Simulation summary

Formula & System & Functional & Remark & Result \\
\hline
an O vacancy near the interface of nitrided SiO2 on Si(001) & 1.1 Å into the amorphous SiO2 from interface 1, at a site bonded to 2 Si & DFT-r2SCAN & one site in one model; one charge is only metastable; the same calculation in HSE06 missed its lab check & E(+2/+1) − E$_{V}$, with E$_{V}$ of Si -0.59 eV; E(+2/0) − E$_{V}$, with E$_{V}$ of Si -1.59 eV; E(+1/0) − E$_{V}$, with E$_{V}$ of Si -2.60 eV \\
P on Si's site near the interface of Si4O5N2 on Si(001) & 1.0 Å into the Si from interface 1 & DFT-HSE06 & one site in one model; a metastable level; this method missed its lab check & E(0/-1) − E$_{V}$, with E$_{V}$ of Si 1.10 eV \\
silicon vacancy (V_Si) in the vicinity of the Si(001)-Al$_{2}$O$_{3}$ interface & at a depth of 4.6 Å in the Si from interface 1, between its upper (001) surface and Al$_{2}$O$_{3}$, site bound to 4 Si & HISS & one site in one model; a metastable level in HSE06; a nearby site is lower; a lower state of another sort isn't counted; includes a wider rearrangement of the stack; not converged with the cell's size; the same calculation in HSE06 missed its lab check & E(0/-1) − E$_{V}$, with E$_{V}$ of Si 1.37 eV \\
interstitial O near the interface of Hf$_{0.5}$Zr$_{0.5}$O$_{2}$/SiO$_{2}$ on Si(001) & 1.5 Å into the amorphous SiO2 from interface 3, the second interface of SiO2 with Hf0.5Zr0.5O2, bonded to 1 O + 1 Si at charge 0, bonded to 2 Si at charge -2 & TASK & one site in one model; one charge is only metastable; not converged with the cell's size; the same calculation in HSE06 missed its lab check & E(0/-1) − E$_{V}$, with E$_{V}$ of Si -1.08 eV; E(0/-2) − E$_{V}$, with E$_{V}$ of Si -1.19 eV; E(-1/-2) − E$_{V}$, with E$_{V}$ of Si -1.30 eV \\
near-interface Si vacancy, HfO$_{2}$/SiO$_{2}$ on (001) Si & at a depth of 3.0 Å in the Si from interface 1, between its upper (001) surface and SiO$_{2}$, site bound to 4 Si & DFT-HSE06 & one site in one model; a nearby site is lower; a lower state of another sort isn't counted; not converged with the cell's size; this method missed its lab check & E(+1/0) − E$_{V}$, with E$_{V}$ of Si 0.10 eV; trap depth below the Si conduction band, +1/0 transition 1.02 eV; E(+1/0) − E$_{V}$, with E$_{V}$ of amorphous SiO$_{2}$ 4.07 eV; CTL (+1/0) depth below the a-SiO$_{2}$ CBM 3.41 eV; E(+1/0) − E$_{V}$, with E$_{V}$ of amorphous HfO$_{2}$ 3.31 eV; CTL (+1/0) depth below the a-HfO$_{2}$ CBM 2.25 eV \\
H interstitial close to the Si(001)/Si$_{2}$N$_{2}$O interface & 5.6 Å on the Si side of interface 1, coordinated by 2 Si at charge +1 and by 1 Si at charge -1 & TASK & one site in one model; a metastable level in HSE06; the same calculation in HSE06 missed its lab check & E(+1/0) − E$_{V}$, with E$_{V}$ of Si 0.72 eV \\
substitutional N_Si near the interface of Si$_{3}$N$_{4}$ with an Si(001) substrate & 2.1 Å on the silicon side of interface no. 1 & TASK & one site in one model; includes a wider rearrangement of the stack; the same calculation in HSE06 missed its lab check & E(+1/0) − E$_{V}$, with E$_{V}$ of Si 0.28 eV; E(0/-1) − E$_{V}$, with E$_{V}$ of Si 0.79 eV \\
near-interface Si vacancy with added H at HfO$_{2}$ on Si(001) & depth 3.1 Å in the Si, upper (001) face against HfO$_{2}$, interface 1 & HISS & one site in one model; the passivant doesn't stay bonded at the defect; includes a wider rearrangement of the stack; its rebonding leaves an atom further out short of a bond; the defect moves or rebonds away from this site; its depth differs with its charge; the same calculation in HSE06 missed its lab check & E(+3/+2) − E$_{V}$, with E$_{V}$ of Si 0.75 eV \\